LDA predicts that FeF<sub>2</sub> (ferrous fluoride) in P4<sub>2</sub>/mnm, no. 136 (uniaxial strain ε = +2% along [110]) (remark: not the ground state) has a magnetization M of 1.33 μB/atom. Experiment gives FeF2 (amorphous) a saturation moment per atom of 1.3 μB (film, approximate; saturated at high field, below 21 K, magnetization).
LDA (VWN) predicts that VSnS4 in Cmmm has a magnetization M of 0.16 μB/atom.
LDA predicts that Fe2Co3Au3 in P4mm has a magnetization M of 1.30 μB/atom.
r2SCAN predicts that TiMn2 in P63/mmc (remark: doubtful) has a magnetization M of 1.56 μB/atom.
WC gives Cr<sub>2</sub>O<sub>3</sub> (chromium(III) oxide) in R-3c, no. 167 a magnetization M of 0.00 μB/atom.
PBE gives Mn3SnN in R-3m (at 8 GPa) a magnetization M of 0.00 μB/atom. Measurements on Mn3SnN (perovskite, Pm-3m) at ambient pressure find a saturation moment per atom of 0.396 μB (ferromagnetic, per Mn atom).
PBE+D3(BJ) predicts that ReSTe in P-6m2, no. 187 has a magnetization M of 0.09 μB/atom.
TPSS gives MnRhCd<sub>2</sub> intermetallic in Fm-3m, no. 225 a magnetization M of 1.01 μB/atom.
PBEsol predicts that MnB<sub>2</sub> (manganese diboride) in P6/mmm, no. 191 (constrained to the TiB<sub>2</sub> lattice) has a magnetization M of 0.73 μB/atom. As measured, unstrained MnB2 (P6/mmm) has a saturation moment per atom of 0.19 μB (per Mn atom, corrected for Mn3B4 impurity).
HSE06 gives ilmenite-type manganese metagermanate in R-3, no. 148 (at 20 gigapascals) a magnetization M of 0.00 μB/atom.
PBE predicts that RePdAgIn intermetallic in F-43m, no. 216 has a magnetization M of 0.59 μB/atom.
LDA predicts that FeSbAsS in P4/nmm, no. 129 has a magnetization M of 0.42 μB/atom.
LDA predicts that CuFePCl in Pmm2, no. 25 has a magnetization M of 0.00 μB/atom.
LAK predicts that W<sub>3</sub>MoCrN<sub>5</sub> (tungsten molybdenum chromium nitride) in P3m1, no. 156 (uniaxial strain ε = +1% along [0001]) (remark: doubtful) has a magnetization M of 0.20 μB/atom.
PBEsol gives BeFeCo<sub>2</sub> intermetallic in P4/mmm, no. 123 a magnetization M of 1.08 μB/atom.
r2SCAN gives Na<sub>3</sub>Mn<sub>2</sub>F<sub>7</sub> (sodium manganese fluoride) in I4/mmm, no. 139 a magnetization M of 0.00 μB/atom.
PBEsol gives Fe<sub>3</sub>Ni intermetallic in Pm-3m, no. 221 (constrained to the Fe<sub>3</sub>Pt lattice) a magnetization M of 2.14 μB/atom.
PBE gives tetragonal Ba-122 in I4/mmm, no. 139 a magnetization M of 0.00 μB/atom.
LDA predicts that CoNiZnSn in P4mm (+2.4% biaxial strain in the (001) plane, other dimensions held) has a magnetization M of 0.15 μB/atom.
PBEsol predicts that FePtNi<sub>2</sub> intermetallic in P3m1, no. 156 has a magnetization M of 1.11 μB/atom.
LDA predicts that V<sub>2</sub>S<sub>2</sub>SeTe in P3m1, no. 156 has a magnetization M of 0.11 μB/atom.
optB88-vdW gives MoSn2S6 in C2/m (+2% uniaxial strain along [100]) a magnetization M of 0.07 μB/atom.
PBE gives MnCoPtNi in Pmmm (+3% biaxial strain in the (001) plane, other dimensions held) a magnetization M of 1.43 μB/atom.
r2SCAN predicts that Co<sub>2</sub>GaAlO<sub>5</sub> (cobalt gallium aluminum oxide) in P6<sub>3</sub>/mmc, no. 194 has a magnetization M of 0.00 μB/atom.